Calculated properties

zinc nitride fluoride (Zn2NF) [Pna2_1], mobile electrons by r2SCAN with spin–orbit coupling → thermoelectric power (TEP) at 600 K with doping of 1e+18 per cubic centimetre -458 uV/K, thermoelectric power (TEP) at 600 K with doping of 1e+19 per cubic centimetre -264 uV/K, thermoelectric power (TEP) at 600 K with doping of 1e+20 per cubic centimetre -101 uV/K
ilmenite-type cadmium metagermanate, p-type transport by r2SCAN with spin–orbit coupling → thermoelectric power (TEP) at 600 K with doping of 1e+18 per cubic centimetre 881 uV/K, thermoelectric power (TEP) at 600 K with doping of 1e+19 per cubic centimetre 683 uV/K, thermoelectric power (TEP) at 600 K with doping of 1e+20 per cubic centimetre 485 uV/K, thermoelectric power (TEP) at 600 K with doping of 1e+21 per cubic centimetre 288 uV/K
SrC2O4·H2O [P-1], p-type transport by r2SCAN with spin–orbit coupling (remark: The holes are so heavy that they may hop rather than move in bands, which the calculation assumes) → thermoelectric power (TEP) at 600 K with doping of 1e+18 per cubic centimetre 820 uV/K, thermoelectric power (TEP) at 600 K with doping of 1e+19 per cubic centimetre 622 uV/K, thermoelectric power (TEP) at 600 K with doping of 1e+20 per cubic centimetre 423 uV/K, thermoelectric power (TEP) at 600 K with doping of 1e+21 per cubic centimetre 225 uV/K
gallium niobate (GaNbO4) [C2/m], mobile electrons by r2SCAN with spin–orbit coupling → thermoelectric power (TEP) at 600 K with doping of 1e+18 per cubic centimetre -742 uV/K, thermoelectric power (TEP) at 600 K with doping of 1e+19 per cubic centimetre -543 uV/K, thermoelectric power (TEP) at 600 K with doping of 1e+20 per cubic centimetre -346 uV/K, thermoelectric power (TEP) at 600 K with doping of 1e+21 per cubic centimetre -160 uV/K
potassium yttrium borohydride (KY(BH4)4) [Cmcm], p-type transport by HSE06 with spin–orbit coupling → thermoelectric power (TEP) at 600 K with doping of 1e+18 per cubic centimetre 782 uV/K, thermoelectric power (TEP) at 600 K with doping of 1e+19 per cubic centimetre 584 uV/K, thermoelectric power (TEP) at 600 K with doping of 1e+20 per cubic centimetre 386 uV/K, thermoelectric power (TEP) at 600 K with doping of 1e+21 per cubic centimetre 194 uV/K
half-Heusler LiAlGe, p-type transport by HSE06 with spin–orbit coupling → thermoelectric power (TEP) at 600 K with doping of 1e+18 per cubic centimetre 185 uV/K, thermoelectric power (TEP) at 600 K with doping of 1e+19 per cubic centimetre 336 uV/K, thermoelectric power (TEP) at 600 K with doping of 1e+20 per cubic centimetre 175 uV/K, thermoelectric power (TEP) at 600 K with doping of 1e+21 per cubic centimetre 57 uV/K
Hf2TiPd4As4 [Pm], holes by r2SCAN with spin–orbit coupling (remark: The undoped crystal's own electrons and holes change the coefficient by 10 μV/K or more up to 10²⁰ per cm³ at 300 K, up to 10²¹ at 600 K and up to 10²¹ at 900 K, and the second set's often at heavier doping and lower temperature too. Those values hang on the overlap, and on giving electrons and holes the same relaxation time. r2SCAN can close a real gap. HSE06 gives these bands no gap) → thermoelectric power (TEP) at 600 K with doping of 1e+18 per cubic centimetre 21 uV/K, thermoelectric power (TEP) at 600 K with doping of 1e+19 per cubic centimetre 22 uV/K, thermoelectric power (TEP) at 600 K with doping of 1e+20 per cubic centimetre 34 uV/K, thermoelectric power (TEP) at 600 K with doping of 1e+21 per cubic centimetre 56 uV/K
Ba3ZnO4 [R-3c], mobile electrons by r2SCAN with spin–orbit coupling → thermoelectric power (TEP) at 600 K with doping of 1e+18 per cubic centimetre -639 uV/K, thermoelectric power (TEP) at 600 K with doping of 1e+19 per cubic centimetre -441 uV/K, thermoelectric power (TEP) at 600 K with doping of 1e+20 per cubic centimetre -246 uV/K, thermoelectric power (TEP) at 600 K with doping of 1e+21 per cubic centimetre -79 uV/K